Relaxed structures from a DFT study of these cases:
- tricarbonyl(trimethylenemethane)ruthenium adsorbed on bare Cu(100)
- the reaction Ru(tmm)(CO)3 → Ru(tmm)(CO)2* + CO* (Ru(tmm)(CO)3 = tricarbonyl(trimethylenemethane)ruthenium) on bare Cu(100)
- the reaction Ru(tmm)(CO)3 → C7H5O3Ru* + H* (by C-H scission; Ru(tmm)(CO)3 = tricarbonyl(trimethylenemethane)ruthenium) on bare Cu(100)

They can include metastable forms and reference structures, such as a clean host or a free molecule. Learned potentials proposed many of the starting structures, and made any amorphous part.

A slab (C7Cu64H6O3Ru), relaxed in r2SCAN+rVV10 with the first 32 atoms held:
81
Lattice="10.07 0 0 0 10.07 0 0 0 25" pbc="T T F"
Cu 1.259 1.259 6
Cu 3.776 1.259 6
Cu 6.294 1.259 6
Cu 8.811 1.259 6
Cu 1.259 3.776 6
Cu 3.776 3.776 6
Cu 6.294 3.776 6
Cu 8.811 3.776 6
Cu 1.259 6.294 6
Cu 3.776 6.294 6
Cu 6.294 6.294 6
Cu 8.811 6.294 6
Cu 1.259 8.811 6
Cu 3.776 8.811 6
Cu 6.294 8.811 6
Cu 8.811 8.811 6
Cu 0 0 7.78
Cu 2.518 0 7.78
Cu 5.035 0 7.78
Cu 7.552 0 7.78
Cu 0 2.518 7.78
Cu 2.518 2.518 7.78
Cu 5.035 2.518 7.78
Cu 7.552 2.518 7.78
Cu 0 5.035 7.78
Cu 2.518 5.035 7.78
Cu 5.035 5.035 7.78
Cu 7.552 5.035 7.78
Cu 0 7.552 7.78
Cu 2.518 7.552 7.78
Cu 5.035 7.552 7.78
Cu 7.552 7.552 7.78
Cu 1.259 1.261 9.576
Cu 3.775 1.255 9.576
Cu 6.287 1.253 9.57
Cu 8.812 1.26 9.572
Cu 1.248 3.781 9.589
Cu 3.776 3.773 9.569
Cu 6.299 3.78 9.58
Cu 8.816 3.787 9.598
Cu 1.255 6.29 9.582
Cu 3.779 6.298 9.571
Cu 6.299 6.291 9.581
Cu 8.814 6.281 9.593
Cu 1.264 8.814 9.569
Cu 3.778 8.814 9.579
Cu 6.289 8.811 9.573
Cu 8.81 8.811 9.567
Cu 2.514 0.002 11.316
Cu 5.037 0.001 11.318
Cu 0.002 2.495 11.32
Cu 2.521 2.519 11.308
Cu 5.031 2.52 11.312
Cu 7.534 2.493 11.29
Cu 2.54 5.035 11.302
Cu 5.027 5.034 11.31
Cu 7.53 5.037 11.349
Cu 5.037 7.549 11.314
Cu 0.001 7.577 11.297
Cu 2.518 7.553 11.307
Cu 7.553 7.566 11.302
Cu 7.554 10.065 11.309
Cu 10.068 10.065 11.31
Cu 0.024 5.051 11.372
C 9.154 4.417 13.698
H 1.217 4.869 13.878
H 7.709 6.042 13.914
H 0.107 6.345 13.861
H 8.481 2.366 13.988
H 0.241 2.583 13.952
H 6.989 4.341 13.971
C 7.869 4.974 14.019
C 0.213 5.27 13.958
C 9.329 3.037 14.058
Ru 9.196 4.472 15.783
C 0.659 3.85 16.742
C 9.02 6.136 16.718
C 7.901 3.51 16.806
O 8.916 7.145 17.243
O 1.591 3.467 17.28
O 7.109 2.922 17.384

A slab (C7Cu64H6O3Ru), relaxed in r2SCAN+rVV10 with the first 32 atoms held:
81
Lattice="10.07 0 0 0 10.07 0 0 0 25" pbc="T T F"
Cu 1.259 1.259 6
Cu 3.776 1.259 6
Cu 6.294 1.259 6
Cu 8.811 1.259 6
Cu 1.259 3.776 6
Cu 3.776 3.776 6
Cu 6.294 3.776 6
Cu 8.811 3.776 6
Cu 1.259 6.294 6
Cu 3.776 6.294 6
Cu 6.294 6.294 6
Cu 8.811 6.294 6
Cu 1.259 8.811 6
Cu 3.776 8.811 6
Cu 6.294 8.811 6
Cu 8.811 8.811 6
Cu 0 0 7.78
Cu 2.518 0 7.78
Cu 5.035 0 7.78
Cu 7.552 0 7.78
Cu 0 2.518 7.78
Cu 2.518 2.518 7.78
Cu 5.035 2.518 7.78
Cu 7.552 2.518 7.78
Cu 0 5.035 7.78
Cu 2.518 5.035 7.78
Cu 5.035 5.035 7.78
Cu 7.552 5.035 7.78
Cu 0 7.552 7.78
Cu 2.518 7.552 7.78
Cu 5.035 7.552 7.78
Cu 7.552 7.552 7.78
Cu 3.777 3.788 9.542
Cu 3.786 1.245 9.591
Cu 6.284 1.237 9.593
Cu 8.781 1.236 9.58
Cu 1.252 1.259 9.555
Cu 1.264 3.773 9.554
Cu 6.319 3.791 9.587
Cu 8.803 3.777 9.586
Cu 1.274 6.3 9.565
Cu 3.796 6.33 9.588
Cu 6.303 6.31 9.582
Cu 8.795 6.297 9.577
Cu 1.26 8.808 9.563
Cu 3.781 8.823 9.573
Cu 6.31 8.796 9.61
Cu 8.774 8.79 9.591
Cu 2.455 0.049 11.298
Cu 0.012 2.506 11.281
Cu 2.519 2.534 11.298
Cu 7.553 2.514 11.312
Cu 5.014 2.568 11.275
Cu 0.055 5.014 11.267
Cu 2.534 5.023 11.292
Cu 5.022 5.048 11.282
Cu 2.487 7.517 11.34
Cu 0.019 7.559 11.276
Cu 10.058 10.061 11.279
Cu 4.976 0.054 11.427
Cu 7.554 5.039 11.381
Cu 5.066 7.575 11.379
Cu 7.559 10.003 11.417
Cu 7.582 7.481 11.517
C 4.333 8.799 12.889
C 7.078 0.636 13.244
C 8.086 6.208 13.158
O 3.19 8.619 13.24
H 7.767 5.162 13.349
H 9.166 6.25 13.319
Ru 6.199 8.95 13.539
O 7.452 1.659 13.689
H 5.446 6.156 13.957
C 7.395 7.086 14.11
H 8.997 8.524 14.303
C 6.021 6.923 14.47
C 8.013 8.244 14.668
C 5.513 9.656 15.142
H 5.736 7.087 15.502
H 7.817 8.494 15.703
O 5.076 0.025 16.104

A slab (C7Cu64H6O3Ru), relaxed in r2SCAN+rVV10 with the first 32 atoms held:
81
Lattice="10.07 0 0 0 10.07 0 0 0 25" pbc="T T F"
Cu 1.259 1.259 6
Cu 3.776 1.259 6
Cu 6.294 1.259 6
Cu 8.811 1.259 6
Cu 1.259 3.776 6
Cu 3.776 3.776 6
Cu 6.294 3.776 6
Cu 8.811 3.776 6
Cu 1.259 6.294 6
Cu 3.776 6.294 6
Cu 6.294 6.294 6
Cu 8.811 6.294 6
Cu 1.259 8.811 6
Cu 3.776 8.811 6
Cu 6.294 8.811 6
Cu 8.811 8.811 6
Cu 0 0 7.78
Cu 2.518 0 7.78
Cu 5.035 0 7.78
Cu 7.552 0 7.78
Cu 0 2.518 7.78
Cu 2.518 2.518 7.78
Cu 5.035 2.518 7.78
Cu 7.552 2.518 7.78
Cu 0 5.035 7.78
Cu 2.518 5.035 7.78
Cu 5.035 5.035 7.78
Cu 7.552 5.035 7.78
Cu 0 7.552 7.78
Cu 2.518 7.552 7.78
Cu 5.035 7.552 7.78
Cu 7.552 7.552 7.78
Cu 1.263 1.254 9.578
Cu 3.774 1.253 9.58
Cu 6.293 1.263 9.573
Cu 8.805 1.266 9.569
Cu 1.256 3.776 9.568
Cu 3.781 3.773 9.571
Cu 6.297 3.774 9.579
Cu 8.807 3.777 9.575
Cu 1.263 6.305 9.59
Cu 3.772 6.298 9.583
Cu 6.296 6.288 9.57
Cu 8.814 6.294 9.578
Cu 1.268 8.806 9.598
Cu 3.764 8.807 9.593
Cu 6.293 8.813 9.567
Cu 8.813 8.809 9.573
Cu 2.518 0.021 11.345
Cu 5.046 -0.001 11.303
Cu 10.046 0.021 11.287
Cu 0.002 2.521 11.311
Cu 2.516 2.523 11.311
Cu 5.032 2.514 11.315
Cu 7.554 2.515 11.318
Cu 0.001 5.029 11.307
Cu 2.517 5.01 11.301
Cu 5.035 5.033 11.307
Cu 7.554 5.039 11.316
Cu 5.059 7.551 11.299
Cu 7.547 7.554 11.31
Cu 10.048 7.552 11.325
Cu 7.548 10.068 11.31
Cu 2.535 7.53 11.375
C 1.866 8.381 13.7
H 2.392 6.264 13.872
H 0.071 7.162 13.944
H 3.828 7.425 13.867
H 3.438 9.881 13.927
H 1.714 0.469 13.982
C 2.757 7.281 13.96
H 9.861 8.984 13.985
C 2.377 9.683 14.031
C 0.491 8.158 14.052
Ru 1.914 8.332 15.784
C 1.33 6.778 16.734
C 3.564 8.557 16.733
C 0.906 9.587 16.814
O 0.968 5.836 17.27
O 4.563 8.692 17.269
O 0.29 0.28 17.401

A slab (C7Cu64H6O3Ru), relaxed in r2SCAN+rVV10 with the first 32 atoms held:
81
Lattice="10.07 0 0 0 10.07 0 0 0 25" pbc="T T F"
Cu 1.259 1.259 6
Cu 3.776 1.259 6
Cu 6.294 1.259 6
Cu 8.811 1.259 6
Cu 1.259 3.776 6
Cu 3.776 3.776 6
Cu 6.294 3.776 6
Cu 8.811 3.776 6
Cu 1.259 6.294 6
Cu 3.776 6.294 6
Cu 6.294 6.294 6
Cu 8.811 6.294 6
Cu 1.259 8.811 6
Cu 3.776 8.811 6
Cu 6.294 8.811 6
Cu 8.811 8.811 6
Cu 0 0 7.78
Cu 2.518 0 7.78
Cu 5.035 0 7.78
Cu 7.552 0 7.78
Cu 0 2.518 7.78
Cu 2.518 2.518 7.78
Cu 5.035 2.518 7.78
Cu 7.552 2.518 7.78
Cu 0 5.035 7.78
Cu 2.518 5.035 7.78
Cu 5.035 5.035 7.78
Cu 7.552 5.035 7.78
Cu 0 7.552 7.78
Cu 2.518 7.552 7.78
Cu 5.035 7.552 7.78
Cu 7.552 7.552 7.78
Cu 6.294 8.822 9.542
Cu 1.243 1.262 9.576
Cu 3.792 1.266 9.566
Cu 6.314 1.295 9.588
Cu 8.821 1.275 9.58
Cu 1.222 3.755 9.592
Cu 3.777 3.773 9.564
Cu 6.298 3.788 9.573
Cu 8.827 3.761 9.609
Cu 1.228 6.271 9.58
Cu 3.769 6.294 9.555
Cu 6.303 6.28 9.591
Cu 8.802 6.272 9.593
Cu 1.25 8.811 9.586
Cu 3.781 8.808 9.554
Cu 8.837 8.826 9.586
Cu 7.539 0.012 11.281
Cu 2.536 2.525 11.277
Cu 5.004 2.482 11.343
Cu 2.504 5.026 11.279
Cu 4.972 5.085 11.299
Cu 0 7.549 11.312
Cu 2.53 7.541 11.281
Cu 5.037 7.57 11.298
Cu 7.532 7.602 11.276
Cu 2.572 10.049 11.268
Cu 5.052 10.057 11.292
Cu 0.002 0.004 11.381
Cu 7.585 2.539 11.377
Cu 0.006 4.967 11.417
Cu 7.492 5.089 11.427
Cu 0.029 2.445 11.516
C 6.849 3.759 12.883
C 0.532 1.174 13.159
O 5.706 3.576 13.235
C 9.593 5.671 13.245
H 1.612 1.215 13.322
H 0.212 0.128 13.35
Ru 8.714 3.915 13.537
O 9.968 6.694 13.688
H 7.962 1.121 13.959
C 9.911 2.053 14.11
H 1.443 3.491 14.303
C 8.537 1.89 14.471
C 0.459 3.211 14.668
C 8.02 4.622 15.138
H 8.252 2.054 15.503
H 0.261 3.463 15.702
O 7.58 5.06 16.099

A slab (C7Cu64H6O3Ru), relaxed in r2SCAN+rVV10 with the first 32 atoms held:
81
Lattice="10.07 0 0 0 10.07 0 0 0 25" pbc="T T F"
Cu 1.259 1.259 6
Cu 3.776 1.259 6
Cu 6.294 1.259 6
Cu 8.811 1.259 6
Cu 1.259 3.776 6
Cu 3.776 3.776 6
Cu 6.294 3.776 6
Cu 8.811 3.776 6
Cu 1.259 6.294 6
Cu 3.776 6.294 6
Cu 6.294 6.294 6
Cu 8.811 6.294 6
Cu 1.259 8.811 6
Cu 3.776 8.811 6
Cu 6.294 8.811 6
Cu 8.811 8.811 6
Cu 0 0 7.78
Cu 2.518 0 7.78
Cu 5.035 0 7.78
Cu 7.552 0 7.78
Cu 0 2.518 7.78
Cu 2.518 2.518 7.78
Cu 5.035 2.518 7.78
Cu 7.552 2.518 7.78
Cu 0 5.035 7.78
Cu 2.518 5.035 7.78
Cu 5.035 5.035 7.78
Cu 7.552 5.035 7.78
Cu 0 7.552 7.78
Cu 2.518 7.552 7.78
Cu 5.035 7.552 7.78
Cu 7.552 7.552 7.78
Cu 6.304 1.258 9.542
Cu 3.763 1.25 9.592
Cu 8.846 1.24 9.587
Cu 1.271 1.254 9.572
Cu 1.256 3.776 9.565
Cu 3.775 3.781 9.558
Cu 6.289 3.772 9.555
Cu 8.817 3.762 9.564
Cu 1.237 6.332 9.594
Cu 3.752 6.322 9.58
Cu 6.295 6.301 9.584
Cu 8.815 6.311 9.578
Cu 1.244 8.794 9.611
Cu 3.753 8.82 9.591
Cu 6.31 8.787 9.584
Cu 8.828 8.802 9.581
Cu 5.086 0.016 11.276
Cu 7.565 0.016 11.281
Cu 5.052 2.514 11.299
Cu 7.539 2.502 11.292
Cu 2.565 2.578 11.307
Cu 10.03 2.55 11.339
Cu 0.007 5.017 11.276
Cu 2.509 5.048 11.281
Cu 5.024 5.025 11.281
Cu 7.533 4.981 11.268
Cu 5.03 7.553 11.3
Cu 2.575 0.052 11.423
Cu 2.453 7.547 11.425
Cu 7.553 7.553 11.381
Cu 0.022 10.043 11.377
Cu 9.996 7.526 11.518
C 1.262 0.708 12.871
O 1.102 1.859 13.214
C 8.707 7.035 13.16
H 8.752 5.956 13.327
H 7.66 7.353 13.349
C 3.124 7.987 13.279
Ru 1.384 8.914 13.537
O 4.119 7.58 13.75
H 8.664 9.687 13.929
C 9.582 7.733 14.109
H 0.941 6.127 14.33
C 9.425 9.113 14.453
C 0.663 7.116 14.682
C 2.088 9.615 15.136
H 9.583 9.408 15.483
H 0.908 7.324 15.716
O 2.524 10.061 16.095

A slab (C7Cu64H6O3Ru), relaxed in r2SCAN+rVV10 with the first 32 atoms held:
81
Lattice="10.07 0 0 0 10.07 0 0 0 25" pbc="T T F"
Cu 1.259 1.259 6
Cu 3.776 1.259 6
Cu 6.294 1.259 6
Cu 8.811 1.259 6
Cu 1.259 3.776 6
Cu 3.776 3.776 6
Cu 6.294 3.776 6
Cu 8.811 3.776 6
Cu 1.259 6.294 6
Cu 3.776 6.294 6
Cu 6.294 6.294 6
Cu 8.811 6.294 6
Cu 1.259 8.811 6
Cu 3.776 8.811 6
Cu 6.294 8.811 6
Cu 8.811 8.811 6
Cu 0 0 7.78
Cu 2.518 0 7.78
Cu 5.035 0 7.78
Cu 7.552 0 7.78
Cu 0 2.518 7.78
Cu 2.518 2.518 7.78
Cu 5.035 2.518 7.78
Cu 7.552 2.518 7.78
Cu 0 5.035 7.78
Cu 2.518 5.035 7.78
Cu 5.035 5.035 7.78
Cu 7.552 5.035 7.78
Cu 0 7.552 7.78
Cu 2.518 7.552 7.78
Cu 5.035 7.552 7.78
Cu 7.552 7.552 7.78
Cu 1.261 1.259 9.574
Cu 3.779 1.259 9.564
Cu 6.291 1.259 9.55
Cu 8.813 1.259 9.562
Cu 1.241 3.792 9.584
Cu 3.784 3.78 9.571
Cu 6.305 3.797 9.592
Cu 8.81 3.797 9.587
Cu 1.228 6.293 9.591
Cu 3.783 6.294 9.573
Cu 6.3 6.294 9.578
Cu 8.819 6.294 9.575
Cu 1.241 8.795 9.584
Cu 3.784 8.807 9.571
Cu 6.305 8.79 9.592
Cu 8.811 8.791 9.586
Cu 2.528 -0.001 11.292
Cu 5.04 0.017 11.301
Cu 7.543 0.017 11.291
Cu 10.064 0.014 11.299
Cu 2.528 2.518 11.292
Cu 5.04 2.501 11.302
Cu 7.542 2.501 11.291
Cu 10.064 2.503 11.3
Cu 2.521 5.036 11.289
Cu 5.003 4.988 11.34
Cu 2.521 7.551 11.289
Cu 5.003 7.599 11.342
Cu 0.008 5.03 11.429
Cu 7.556 5.01 11.402
Cu 0.009 7.558 11.43
Cu 7.559 7.578 11.4
C 6.851 6.296 12.755
O 5.708 6.305 13.194
C 9.848 4.606 13.324
C 9.869 7.973 13.326
Ru 8.734 6.293 13.604
O 0.194 3.698 13.938
O 0.225 8.871 13.948
H 6.636 5.069 15.056
H 6.647 7.537 15.055
C 7.711 5.094 15.181
C 7.721 7.504 15.181
H 8.203 4.148 15.37
H 8.221 8.445 15.369
C 8.328 6.296 15.641
C 9.754 6.289 15.6
H 0.21 5.364 15.799
H 0.22 7.207 15.798

A slab (C7Cu64H6O3Ru), relaxed in r2SCAN+rVV10 with the first 32 atoms held:
81
Lattice="10.07 0 0 0 10.07 0 0 0 25" pbc="T T F"
Cu 1.259 1.259 6
Cu 3.776 1.259 6
Cu 6.294 1.259 6
Cu 8.811 1.259 6
Cu 1.259 3.776 6
Cu 3.776 3.776 6
Cu 6.294 3.776 6
Cu 8.811 3.776 6
Cu 1.259 6.294 6
Cu 3.776 6.294 6
Cu 6.294 6.294 6
Cu 8.811 6.294 6
Cu 1.259 8.811 6
Cu 3.776 8.811 6
Cu 6.294 8.811 6
Cu 8.811 8.811 6
Cu 0 0 7.78
Cu 2.518 0 7.78
Cu 5.035 0 7.78
Cu 7.552 0 7.78
Cu 0 2.518 7.78
Cu 2.518 2.518 7.78
Cu 5.035 2.518 7.78
Cu 7.552 2.518 7.78
Cu 0 5.035 7.78
Cu 2.518 5.035 7.78
Cu 5.035 5.035 7.78
Cu 7.552 5.035 7.78
Cu 0 7.552 7.78
Cu 2.518 7.552 7.78
Cu 5.035 7.552 7.78
Cu 7.552 7.552 7.78
Cu 3.776 1.243 9.547
Cu 3.777 3.779 9.539
Cu 8.815 8.809 9.548
Cu 1.233 1.276 9.589
Cu 6.312 1.274 9.579
Cu 8.812 1.281 9.587
Cu 1.226 3.779 9.592
Cu 6.316 3.775 9.578
Cu 8.818 3.774 9.637
Cu 1.25 6.289 9.611
Cu 3.763 6.321 9.568
Cu 6.309 6.28 9.579
Cu 8.821 6.271 9.586
Cu 1.278 8.798 9.571
Cu 3.765 8.8 9.58
Cu 6.284 8.811 9.555
Cu 2.517 0.026 11.297
Cu 5.037 0.005 11.283
Cu 2.549 2.52 11.26
Cu 5.001 2.521 11.275
Cu 2.554 5.011 11.27
Cu 5.01 5.032 11.27
Cu 5.062 7.55 11.297
Cu 7.56 7.58 11.284
Cu 10.045 7.576 11.302
Cu 7.558 10.038 11.282
Cu 10.063 10.044 11.281
Cu 0.006 2.491 11.45
Cu 7.514 2.478 11.399
Cu 0.008 5.055 11.445
Cu 7.523 5.075 11.392
Cu 2.518 7.552 11.423
C 2.56 7.73 13.239
H 1.35 2.475 13.289
H 1.373 4.968 13.305
Ru 8.676 3.769 13.356
C 7.397 2.383 13.622
C 7.443 5.189 13.636
C 0.442 2.515 13.9
C 0.474 4.947 13.93
O 6.714 1.585 14.111
O 6.785 6.009 14.123
H 0.179 1.569 14.361
H 0.247 5.888 14.416
O 2.582 7.841 14.375
C 0.226 3.725 14.651
C 9.168 3.733 15.513
H 8.866 2.812 15.995
H 8.896 4.651 16.017

A slab (C7Cu64H6O3Ru), relaxed in r2SCAN+rVV10 with the first 32 atoms held:
81
Lattice="10.07 0 0 0 10.07 0 0 0 25" pbc="T T F"
Cu 1.259 1.259 6
Cu 3.776 1.259 6
Cu 6.294 1.259 6
Cu 8.811 1.259 6
Cu 1.259 3.776 6
Cu 3.776 3.776 6
Cu 6.294 3.776 6
Cu 8.811 3.776 6
Cu 1.259 6.294 6
Cu 3.776 6.294 6
Cu 6.294 6.294 6
Cu 8.811 6.294 6
Cu 1.259 8.811 6
Cu 3.776 8.811 6
Cu 6.294 8.811 6
Cu 8.811 8.811 6
Cu 0 0 7.78
Cu 2.518 0 7.78
Cu 5.035 0 7.78
Cu 7.552 0 7.78
Cu 0 2.518 7.78
Cu 2.518 2.518 7.78
Cu 5.035 2.518 7.78
Cu 7.552 2.518 7.78
Cu 0 5.035 7.78
Cu 2.518 5.035 7.78
Cu 5.035 5.035 7.78
Cu 7.552 5.035 7.78
Cu 0 7.552 7.78
Cu 2.518 7.552 7.78
Cu 5.035 7.552 7.78
Cu 7.552 7.552 7.78
Cu 1.252 1.262 9.526
Cu 6.311 1.285 9.542
Cu 3.777 6.289 9.547
Cu 6.29 8.813 9.544
Cu 3.774 1.247 9.56
Cu 8.8 1.277 9.56
Cu 3.769 3.728 9.606
Cu 1.253 3.774 9.573
Cu 6.309 3.774 9.588
Cu 8.803 3.765 9.608
Cu 1.236 6.282 9.589
Cu 6.313 6.272 9.593
Cu 8.808 6.287 9.581
Cu 1.266 8.821 9.583
Cu 3.782 8.834 9.6
Cu 8.815 8.841 9.598
Cu 7.535 0.024 11.33
Cu 10.043 0.031 11.34
Cu 5.029 2.479 11.328
Cu 10.048 2.502 11.335
Cu 2.533 5.027 11.279
Cu 5.014 5.034 11.283
Cu 2.531 7.538 11.285
Cu 5.038 7.545 11.299
Cu 0.005 7.589 11.313
Cu 7.528 7.59 11.277
Cu 5.073 10.065 11.34
Cu 2.515 2.455 11.396
Cu 0.008 5.02 11.39
Cu 7.539 5.049 11.406
Cu 2.583 10.054 11.362
Cu 7.558 2.543 11.501
H 6.306 1.186 11.952
C 1.184 1.447 12.543
H 1.304 0.366 12.846
C 9.512 5.641 13.268
C 7.171 3.588 13.394
Ru 9.11 3.758 13.613
O 9.715 6.74 13.633
C 0.638 2.114 13.742
H 1.975 3.816 13.739
O 6.084 3.564 13.823
H 8.967 0.842 13.952
C 1.157 3.336 14.271
C 9.517 1.664 14.4
H 1.168 3.47 15.346
C 8.77 4.218 15.41
H 9.465 1.722 15.482
O 8.555 4.52 16.492

A slab (C7Cu64H6O3Ru), relaxed in r2SCAN+rVV10 with the first 32 atoms held:
81
Lattice="10.07 0 0 0 10.07 0 0 0 25" pbc="T T F"
Cu 1.259 1.259 6
Cu 3.776 1.259 6
Cu 6.294 1.259 6
Cu 8.811 1.259 6
Cu 1.259 3.776 6
Cu 3.776 3.776 6
Cu 6.294 3.776 6
Cu 8.811 3.776 6
Cu 1.259 6.294 6
Cu 3.776 6.294 6
Cu 6.294 6.294 6
Cu 8.811 6.294 6
Cu 1.259 8.811 6
Cu 3.776 8.811 6
Cu 6.294 8.811 6
Cu 8.811 8.811 6
Cu 0 0 7.78
Cu 2.518 0 7.78
Cu 5.035 0 7.78
Cu 7.552 0 7.78
Cu 0 2.518 7.78
Cu 2.518 2.518 7.78
Cu 5.035 2.518 7.78
Cu 7.552 2.518 7.78
Cu 0 5.035 7.78
Cu 2.518 5.035 7.78
Cu 5.035 5.035 7.78
Cu 7.552 5.035 7.78
Cu 0 7.552 7.78
Cu 2.518 7.552 7.78
Cu 5.035 7.552 7.78
Cu 7.552 7.552 7.78
Cu 1.268 1.285 9.58
Cu 3.781 1.282 9.607
Cu 6.264 1.26 9.578
Cu 8.822 1.272 9.572
Cu 1.274 3.767 9.623
Cu 3.759 3.752 9.606
Cu 6.278 3.76 9.559
Cu 8.837 3.786 9.566
Cu 1.257 6.272 9.573
Cu 3.77 6.266 9.584
Cu 6.291 6.296 9.559
Cu 8.827 6.288 9.575
Cu 1.259 8.81 9.551
Cu 3.802 8.826 9.568
Cu 6.278 8.828 9.583
Cu 8.795 8.81 9.556
Cu 7.563 0.005 11.284
Cu 7.562 2.533 11.258
Cu 5.072 5.025 11.317
Cu 7.547 5.049 11.273
Cu 5.039 7.527 11.29
Cu 0.002 7.577 11.289
Cu 2.521 7.577 11.271
Cu 7.551 7.554 11.297
Cu 2.492 10.026 11.27
Cu 10.063 10.046 11.274
Cu 2.512 2.471 11.449
Cu 5.098 2.545 11.429
Cu 10.019 2.482 11.408
Cu 2.54 5.087 11.396
Cu 10.03 5.072 11.373
Cu 5.04 10.054 11.438
Ru 1.197 3.855 13.278
C 4.917 0.636 13.373
C 4.323 1.959 13.428
C 2.856 2.071 13.444
C 5.149 3.112 13.433
C 9.946 2.426 13.539
C 2.48 5.312 13.522
H 2.379 1.105 13.622
H 5.942 0.593 13.74
H 4.703 4.066 13.693
H 6.18 2.995 13.753
H 4.294 9.91 13.782
O 9.252 1.714 14.137
O 3.078 6.13 14.089
C 10.054 4.964 14.171
H 2.544 2.749 14.299
O 9.301 5.632 14.728
